First-principles data

With r²SCAN+rVV10, we obtain for rhombohedral Tl3SrHgTa3O14 (R-3m, No. 166) a calculated lowest direct bandgap of 1.21 eV.
Calculations on Mg3Pt5B (P-62m) with r²SCAN yield a modulus of rigidity of 52 GPa and an elastic modulus of 140 GPa.